{"compound": "amorphous-phase Al₂O₃, θ(F) = 7.2 nm⁻²", "system": "ligand transfer F* + SiHCl(CH3)2 → Cl* + SiHF(CH3)2, which hands Cl to a top Al atom (originally bonded to 2 O and 2 F), 1.11 nm² cell", "method": "r2SCAN+rVV10", "remark": "not checked against measurements; one patch of a glass that a learned potential made; the surface is metastable, as it has a lower form", "most strongly bound state energy found, relative to the isolated reactants [eV]": -1.27, "ΔEr from the lowest-energy bound state found to the separated products [eV]": 1.11}
{"compound": "clean Ru(0001)", "system": "band of the symmetric C-H stretch of CH3 bonded to C (2 modes per cell) at the reacting site after the step ZnEt2 → ZnEt* + Et*, 1.0 nm² cell", "method": "DFT-PBEsol", "remark": "such values missed their lab check in r2SCAN+rVV10; the product may have lower forms", "harmonic freq. (intensity-weighted avg.) [cm^-1]": 2921}